Simulation summary

Task: estimate the r²SCAN+rVV10 result for CsIn2AcBr6 (space group R3, no. 146).
Answer: nearest-neighbour bond length d(Ac–Br) 3.03 Å, nearest-neighbour bond length d(In–Br) 3.09 Å and nearest-neighbour bond length d(Cs–Br) 3.47 Å

Q: What does DFT (r2SCAN) give for Cu2Pd3Se8 (space group C2/m, no. 12)?
A: The Se–Se nearest-neighbor distance is 2.34 Å, the nearest-neighbour bond length d(Cu–Se) is 2.37 Å and the nearest-neighbour bond length d(Pd–Se) is 2.44 Å.

Task: estimate the r²SCAN+rVV10 result for TlH8Te2 (space group C2/m, no. 12).
Answer: H–H nearest-neighbor distance 0.75 Å, Te–Te nearest-neighbor distance 2.87 Å and nearest-neighbour bond length d(Tl–H) 3.03 Å

Q: What does DFT (r2SCAN) give for Li2NiPdCd2In2 (space group P-4m2, no. 115)?
A: The nearest-neighbour bond length d(Li–Cd) is 2.74 Å, the nearest-neighbour bond length d(Li–In) is 2.74 Å, the nearest-neighbour bond length d(Ni–Cd) is 2.74 Å and the nearest-neighbour bond length d(Pd–In) is 2.82 Å.

Q: What does r²SCAN+rVV10 give for TlZnAsSe3 (space group P21/m, no. 11)?
A: The nearest-neighbour bond length d(As–Se) is 2.43 Å, the nearest-neighbour bond length d(Zn–Se) is 2.46 Å and the nearest-neighbour bond length d(Tl–Se) is 3.22 Å.

Task: estimate the DFT (r2SCAN) result for SrPtP (space group P213).
Answer: nearest-neighbour bond length d(Pt–P) 2.33 Å and nearest-neighbour bond length d(Sr–P) 3.09 Å

Task: estimate the DFT (r2SCAN) result for MnCo10B3 (space group Fm-3m, no. 225).
Answer: nearest-neighbour bond length d(Co–B) 2.03 Å and nearest-neighbour bond length d(Mn–Co) 2.37 Å

Task: estimate the DFT (r2SCAN) result for CaAu4Cd2 (space group I4/mmm, no. 139).
Answer: Cd–Cd nearest-neighbor distance 2.78 Å, Au–Au nearest-neighbor distance 2.82 Å and nearest-neighbour bond length d(Ca–Au) 3.07 Å

Q: What does DFT (r2SCAN) give for Mn3Fe3Ga2 (space group Pmmm)?
A: The Fe–Fe nearest-neighbor distance is 2.58 Å, the nearest-neighbour bond length d(Mn–Fe) is 2.58 Å and the nearest-neighbour bond length d(Mn–Ga) is 2.58 Å.

Q: What does r²SCAN+rVV10 give for La2SnTe (space group C2/c)?
A: The nearest-neighbour bond length d(La–Sn) is 3.23 Å and the nearest-neighbour bond length d(La–Te) is 3.29 Å.

Q: What does DFT (r2SCAN) give for HfCrGe (space group I4/mmm, no. 139)?
A: The nearest-neighbour bond length d(Cr–Ge) is 2.62 Å and the nearest-neighbour bond length d(Hf–Ge) is 2.75 Å.

Q: What does r²SCAN+U give for RaW(PO4)2 (space group C2/m, no. 12)?
A: The nearest-neighbour bond length d(P–O) is 1.51 Å, the nearest-neighbour bond length d(W–O) is 1.97 Å and the nearest-neighbour bond length d(Ra–O) is 2.87 Å.

Q: What does r²SCAN+rVV10 give for Ba(O2)5 (space group P4/mcc)?
A: The O–O nearest-neighbor distance is 1.20 Å and the nearest-neighbour bond length d(Ba–O) is 2.75 Å.

Task: estimate the r²SCAN+rVV10 result for TlGdMnSe3 (space group Cmcm, no. 63).
Answer: nearest-neighbour bond length d(Mn–Se) 2.48 Å, nearest-neighbour bond length d(Gd–Se) 2.89 Å and nearest-neighbour bond length d(Tl–Se) 3.35 Å

Q: What does DFT (r2SCAN) give for CaRh3GeSi (space group P-6m2, no. 187)?
A: The nearest-neighbour bond length d(Rh–Si) is 2.41 Å, the nearest-neighbour bond length d(Rh–Ge) is 2.46 Å and the nearest-neighbour bond length d(Ca–Ge) is 3.25 Å.

Q: What does DFT (r2SCAN) give for Fe5Rh2Pd2 (space group C2/m)?
A: The Fe–Fe nearest-neighbor distance is 2.49 Å, the nearest-neighbour bond length d(Fe–Rh) is 2.50 Å and the nearest-neighbour bond length d(Fe–Pd) is 2.53 Å.

Q: What does r²SCAN+rVV10 give for (HCl)(HI) (space group Cm, no. 8)?
A: The nearest-neighbour bond length d(H–Cl) is 1.31 Å and the nearest-neighbour bond length d(H–I) is 1.63 Å.

Task: estimate the DFT (r2SCAN) result for La2TaIr4Si3 (space group P-4m2, no. 115).
Answer: nearest-neighbour bond length d(Ir–Si) 2.45 Å, nearest-neighbour bond length d(Ta–Ir) 2.54 Å and nearest-neighbour bond length d(La–Ir) 3.21 Å

Task: estimate the DFT (r2SCAN) result for Y2Mg2Ni15 (space group R-3m, no. 166).
Answer: Ni–Ni nearest-neighbor distance 2.39 Å, Mg–Mg nearest-neighbor distance 2.51 Å and nearest-neighbour bond length d(Y–Ni) 2.91 Å

Task: estimate the DFT (r2SCAN) result for NaTiO(AsO4) (space group P21/c, no. 14).
Answer: nearest-neighbour bond length d(As–O) 1.69 Å, nearest-neighbour bond length d(Ti–O) 1.74 Å and nearest-neighbour bond length d(Na–O) 2.29 Å

Task: estimate the r²SCAN+U result for ZnMnF5 (space group C2/c, no. 15).
Answer: nearest-neighbour bond length d(Mn–F) 1.84 Å and nearest-neighbour bond length d(Zn–F) 1.97 Å

Task: estimate the r²SCAN+rVV10 result for Rb3Ba2NpS6 (space group C2/m, no. 12).
Answer: nearest-neighbour bond length d(Np–S) 2.64 Å, nearest-neighbour bond length d(Ba–S) 3.13 Å and nearest-neighbour bond length d(Rb–S) 3.26 Å

Task: estimate the DFT (r2SCAN) result for BiOSe (space group I4/mmm, no. 139).
Answer: Se–Se nearest-neighbor distance 2.35 Å and nearest-neighbour bond length d(Bi–O) 2.36 Å

Q: What does r²SCAN+rVV10 give for KNa2PS4 (space group I-42m, no. 121)?
A: The nearest-neighbour bond length d(P–S) is 2.05 Å, the nearest-neighbour bond length d(Na–S) is 2.73 Å and the nearest-neighbour bond length d(K–S) is 3.31 Å.

Task: estimate the DFT (r2SCAN) result for Cs3BaTc2O8 (space group P-3m1).
Answer: nearest-neighbour bond length d(Tc–O) 1.75 Å, nearest-neighbour bond length d(Ba–O) 2.64 Å and nearest-neighbour bond length d(Cs–O) 2.87 Å

Q: What does DFT (r2SCAN) give for Ca5As3H (space group P63/mcm, no. 193)?
A: The nearest-neighbour bond length d(Ca–H) is 2.67 Å and the nearest-neighbour bond length d(Ca–As) is 2.89 Å.

Q: What does DFT (r2SCAN) give for Cu4In (space group I4/m)?
A: The Cu–Cu nearest-neighbor distance is 2.54 Å and the nearest-neighbour bond length d(Cu–In) is 2.68 Å.

Task: estimate the DFT (r2SCAN) result for HoMnCu4P3 (space group Pnma).
Answer: nearest-neighbour bond length d(Cu–P) 2.33 Å, nearest-neighbour bond length d(Mn–P) 2.45 Å and nearest-neighbour bond length d(Ho–P) 2.84 Å

Q: What does r²SCAN+U give for Ba3NpTi2O9 (space group P-3m1, no. 164)?
A: The nearest-neighbour bond length d(Ti–O) is 1.96 Å, the nearest-neighbour bond length d(Np–O) is 2.22 Å and the nearest-neighbour bond length d(Ba–O) is 2.84 Å.

Q: What does r²SCAN+rVV10 give for C4H4N8 (space group P21/c)?
A: The nearest-neighbour bond length d(C–H) is 1.07 Å and the N–N nearest-neighbor distance is 1.25 Å.

Task: estimate the r²SCAN+rVV10 result for RbSCN (space group Pnma, no. 62).
Answer: nearest-neighbour bond length d(C–N) 1.18 Å, nearest-neighbour bond length d(C–S) 1.63 Å and nearest-neighbour bond length d(Rb–N) 2.94 Å

Task: estimate the DFT (r2SCAN) result for Ca(OH)2 (space group P21/c).
Answer: nearest-neighbour bond length d(O–H) 0.97 Å and nearest-neighbour bond length d(Ca–O) 2.35 Å